We ran r2SCAN on ordered Cd0.5Zn0.5S (space group F-43m, cubic) (remark: doubtful: it includes the strain energy of another functional's geometry) and found that its energy relative to the P-4m2 order is 17.67 meV/atom. When CuZnO2 (space group Ima2, orthorhombic) is calculated with revPBE (remark: doubtful), the energy relative to the P-4m2 order is -4.986 meV/atom. When CuPt-ordered Al0.5Ga0.5As is calculated with PET-OMat-S (machine-learned potential), the energy relative to the P-4m2 order is -0.586 meV/atom. We ran r2SCAN on ordered Rb1.5K1.5AgO (space group Pmmm, orthorhombic) (remark: doubtful: it includes the strain energy of another functional's geometry) and found that its energy relative to the P-4m2 order is -2.154 meV/atom. When ordered In0.5Ga0.5Sb (space group F-43m, cubic) is calculated with PBE (remark: doubtful: it includes the strain energy of another functional's geometry), the energy relative to the P-4m2 order is 5.457 meV/atom. When AlGaP2 (space group Ima2) is calculated with r2SCAN (remark: doubtful: it includes the strain energy of another functional's geometry), the energy relative to the P-4m2 order is -0.311 meV/atom. When ordered GaP0.5As0.5 (space group Ima2, orthorhombic) is calculated with GFN1-xTB (tight binding), the energy relative to the P-4m2 order is 1.635 meV/atom. When ordered CdSe0.5S0.5 (space group F-43m, cubic) is calculated with SevenNet-0 (machine-learned potential), the energy relative to the P-4m2 order is 2.584 meV/atom. When ordered Al0.5In0.5Sb (space group R3m, rhombohedral) is calculated with PBE (remark: doubtful: it includes the strain energy of another functional's geometry), the energy relative to the P-4m2 order is 7.072 meV/atom. We ran PET-OMat-S (machine-learned potential) on ordered In0.25Ga0.75Sb (space group P-4m2, tetragonal) (Pmm2-ordered) and found that its energy relative to the P-4m2 order is 0.000 meV/atom. When TiSi3O8 (space group I-42d, tetragonal) (I212121-ordered) is calculated with r2SCAN, the energy relative to the P-4m2 order is -15.06 meV/atom. We ran PET-OMat-S (machine-learned potential) on CuPt-type In0.5Al0.5P and found that its energy relative to the P-4m2 order is 15.97 meV/atom.